Simulation summary

[harmonic transition-state theory on optB88-vdW//rev-vdW-DF2] the reaction RuCl4* + BH2* → RuCl3* + BH2Cl* on Ru(0001) (remark: the same calculation in rev-vdW-DF2 missed its lab check on barriers; further bonds break past the saddle): log10 of the site-normalized forward rate constant in s⁻¹ at unit coverages, 200 °C = 7.2, log10 of the site-normalized forward rate constant in s⁻¹ at unit coverages, 300 °C = 8.3, log10 of the site-normalized forward rate constant in s⁻¹ at unit coverages, 400 °C = 9.0, log10 of the reverse rate constant in s⁻¹ at 300 °C, per site at unit coverages = 10.8
[harmonic transition-state theory on r²SCAN+rVV10//rev-vdW-DF2] the reaction Mo(CH2CHCH2)* + O* → Mo* + CH2CH(CH2)O* on Mo(321) (remark: the same calculation in rev-vdW-DF2 missed its lab check on barriers; the saddle is only one stage's, and another may be higher; DFT didn't follow the whole path): log10 of the site-normalized forward rate constant in s⁻¹ at unit coverages, 200 °C = -17.1, log10 of the site-normalized forward rate constant in s⁻¹ at unit coverages, 300 °C = -11.8, log10 of the site-normalized forward rate constant in s⁻¹ at unit coverages, 400 °C = -8.1, log10 of the reverse rate constant in s⁻¹ at 300 °C, per site at unit coverages = 3.8